Simulation summary

At the PBEsol+D3(BJ) level, AgTeCl3F3 (Fmm2) (remark: doubtful: it includes the strain energy of another functional's geometry) shows a mixing enthalpy with respect to Fm$\bar{3}$m AgTeF$_6$ and Fm$\bar{3}$m AgTeCl$_6$ of 3.726 meV atom⁻¹. At the PBEsol level, AgTeCl5F (I4mm) (remark: doubtful: the cell and its end members may not have kept one structure) shows a mixing enthalpy with respect to Fm$\bar{3}$m AgTeF$_6$ and Fm$\bar{3}$m AgTeCl$_6$ of 7.285 meV atom⁻¹.